## NbP (space group #109), temperature: 1600
PET-MAD corrected by r²SCAN, by classical dynamics results
mean linear thermal expansion from 300 K to 1600 K in dynamics under a potential corrected by DFT: 7.6 10⁻⁶/K

## Ru₂B₃ (space group #194), temperature: 1600
PET-MAD corrected by r²SCAN, by classical dynamics results
mean linear thermal expansion from 300 K to 1600 K in dynamics under a potential corrected by DFT: 8.9 10⁻⁶/K